Ag4Al5 (P-1, #2), (100) slab, 16.1 Å thick | GGA-PBEsol | WF 4.18 eV
Al2CoIr, film with its surfaces parallel to the (110) planes, thickness ≈ 10 Å | GGA-PBEsol | WF 5.04 eV
Au2NiSb6 (P-31m, #162), (11-20) slab, 13.6 Å thick | r²SCAN | WF 4.72 eV
CuNiS4, point defect Cl_{S} (site 2 of 2) in a sheet, 1 out of 24 | r²SCAN+rVV10 | WF 5.26 eV
TiW3 (Immm, #71), (010) slab, 6.6 Å thick | GGA-PBEsol | WF 4.85 eV
OSc3 (P6_322, #182), (11-20) slab, 8.4 Å thick | HSE12s | WF 2.99 eV
Au2CoZn5 (I4/mmm, #139), (100) slab, 5.9 Å thick | r²SCAN+rVV10 | WF 4.65 eV
Pt2W (Cmcm, #63), (001) slab, 4.5 Å thick | GGA-PBEsol | WF 5.24 eV
C2NiSc, film with its surfaces parallel to the (100) planes, roughly 8 Å in thickness, outermost Ni sites occupied by Cu | HSE | WF 4.03 eV
Al2MoN2Zr3 (P3m1, #156), (11-20) slab, 6.4 Å thick | GGA-PBEsol | WF 3.24 eV
AuSn (P4/mmm, #123), (110) slab, 19.5 Å thick | GGA-PBEsol | WF 4.38 eV
IrPTe (Pmn2_1, #31), (010) slab, 19.6 Å thick | HSE (remark: doubtful) | WF 4.88 eV